Task: estimate the r2SCAN+U result for scandium indium chromium fluoride (ScInCrF6) (C2, monoclinic).
Answer: electron effective mass at 20° from [101] 4.3 m_e, electron effective mass at 21° from [10−1] 15 m_e and electron effective mass along b 21 m_e

Q: What does r2SCAN+rVV10 give for Na8OBr3Cl3 (R-3m)?
A: The ab-plane effective electron mass is 0.47 m_e and the c-axis electron effective mass is 0.50 m_e.

Q: What does r2SCAN+U+rVV10 give for cesium rubidium cobalt chloride (Cs3RbCo2Cl8) (P-3m1, trigonal)?
A: The ab-plane effective electron mass is 33 m_e.

Task: estimate the r²SCAN result for AuScSnSeS2 (Cmcm, orthorhombic).
Answer: electron effective mass along b 0.25 m_e, electron effective mass m_e* along the a direction 0.38 m_e and c-axis electron effective mass 0.67 m_e

Q: What does r2SCAN+rVV10 give for FrCl4F (C2/m, monoclinic)?
A: The effective mass of electrons in the [101] direction is 0.24 m_e and the electron effective mass along b is 19 m_e.

Task: estimate the r²SCAN result for Li2AgRhF8 (Cmmm).
Answer: electron effective mass m_e* along the a direction 25 m_e and electron effective mass along b 25 m_e

Q: What does r²SCAN give for magnesium niobate (MgNb2O6) (P2_1/c, monoclinic)?
A: The electron effective mass at 4° from [10−1] is 7.3 m_e and the electron effective mass perpendicular to that direction is 1.6 m_e.

Q: What does r2SCAN+rVV10 give for cesium samarium manganese selenide (CsSmMnSe3) (Cmcm, orthorhombic)?
A: The c-axis electron effective mass is 1.6 m_e, the electron effective mass m_e* along the a direction is 1.7 m_e and the electron effective mass along b is 17 m_e.

Q: What does r2SCAN+rVV10 give for K2UNpS6 (P21/c)?
A: The electron effective mass m* along a direction tilted 3° from the reciprocal axis a* is 19 m_e, the electron effective mass along b is 24 m_e and the effective electron mass at 3° to the c direction is 28 m_e.

Q: What does r2SCAN+rVV10 give for ABBF (NH4Be2(BO3)F2) (R3, rhombohedral)?
A: The ab-plane effective electron mass is 0.63 m_e and the c-axis electron effective mass is 0.50 m_e.

Q: What does r2SCAN+U give for Fr2NiF5 (P4/mmm)?
A: The ab-plane effective electron mass is 13 m_e.

Task: estimate the r²SCAN result for tantalum vanadium oxide (TaVO5) (P2_1/c, monoclinic).
Answer: effective electron mass at 8° to the c direction 0.67 m_e, electron effective mass m* along a direction tilted 8° from the reciprocal axis a* 0.75 m_e and electron effective mass along b 1.1 m_e

Task: estimate the r2SCAN+rVV10 result for C12H12AgNO3S (P2_1, monoclinic).
Answer: electron effective mass along b 1.4 m_e, electron effective mass m* along a direction tilted 5° from the reciprocal axis a* 7.8 m_e and effective electron mass at 5° to the c direction 39 m_e

Task: estimate the r²SCAN result for sodium thallium yttrium oxide (Na3TlY2O6) (C2/m, monoclinic).
Answer: conduction-band effective mass at 3° from the normal to the (001) plane 0.69 m_e and electron effective mass perpendicular to that direction 0.50 m_e

Task: estimate the r2SCAN+U+rVV10 result for potassium vanadium bromide (KVBr4) (P-1, triclinic).
Answer: electron effective mass at 31° from [1−11] 7.3 m_e, effective mass of electrons in the [011] direction 13 m_e and electron effective mass at 20° from [110] 20 m_e

Q: What does r2SCAN+rVV10 give for thallium strontium cerium sulfide (Tl2SrCeS4) (P2/m, monoclinic)?
A: The electron effective mass along b is 6.1 m_e and the effective mass of electrons in the [101] direction is 15 m_e.